Computed values

Q: What does rev-vdW-DF2 give for the band of the torsion of OH bonded to Si (mixed with the skeletal bend at C bonded to three C and Ru; one mode per cell) at the reacting site after the step O-H* + Ru(EtCp)(dmpd) → O-Ru(dmpd)* + EtCpH (dmpd = 2,4-dimethylpentadienyl) on alpha-cristobalite SiO₂ (101) surface carrying 4.9 × 10¹⁴ single silanols/cm² (cell area 1.6 nm²) (remark: not checked against measurements; the product may have lower forms; less sure, as it couples to atoms that were held)?
A: The absolute IR intensity A per cell (E-field perpendicular to the surface) is 8.4 km/mol.